Simulation summary

At the DFT (r2SCAN) level, a (10-10)-oriented surface of rhombohedral TiBe2O4 [R-3] shows a surface energy of 1.41 J/m².
According to r2SCAN+rVV10, a (101)-oriented surface of orthorhombic Cu2NS4 [Pca2_1] (remark: perhaps lowered by a distortion) has a surface energy of 0.59 J/m².
At the DFT (r2SCAN) level, a (10-17)-oriented surface of rhombohedral ZnGeB2O6 [R-3] shows a surface energy of 0.91 J/m².
According to DFT (r2SCAN), the (10-11) surface of Ni9Cu3Ge4P2 [P-62m] (no spin) has a surface energy of 1.18 J/m².
At the DFT (r2SCAN) level, the (010) surface of epsilon1-Cu3Ge [Pmmn] shows a surface energy of 1.08 J/m².
According to DFT (r2SCAN), a (11-1)-oriented surface of monoclinic Pb15Zr16O48Te [C2] has a surface energy of 0.82 J/m².
According to DFT (r2SCAN), a (210)-oriented surface of half-Heusler PtSmSb has a surface energy of 1.24 J/m².
According to DFT (r2SCAN), the (201) surface of Lu2Ge2O7 [P41212] has a surface energy of 1.63 J/m².
At the DFT (r2SCAN) level, a (100)-oriented surface of triclinic BeGeSi29N40 [P1] shows a surface energy of 2.56 J/m².
At the DFT (r2SCAN) level, the (100) surface of Mo3In [Pm-3n] shows a surface energy of 2.25 J/m².
At the DFT (r2SCAN) level, a (33-1)-oriented surface of monoclinic Al2GaN3 [Cc] shows a surface energy of 2.33 J/m².
At the DFT (r2SCAN) level, the (01-11) surface of Li2PbTe2 [P-3m1] shows a surface energy of 0.24 J/m².
According to DFT (r2SCAN), the (112) surface of Na3Be2ZnP3 [Cmcm] has a surface energy of 0.76 J/m².
According to DFT-PBEsol, a (001)-oriented surface of monoclinic Nb6O [C2/m] has a surface energy of 2.17 J/m².
According to DFT (r2SCAN), a (201)-oriented surface of tetragonal Rh2NiV5 [P-4m2] has a surface energy of 2.66 J/m².
According to DFT (r2SCAN), a (012)-oriented surface of orthorhombic SrBaSiO4 [P2_12_12_1] has a surface energy of 0.93 J/m².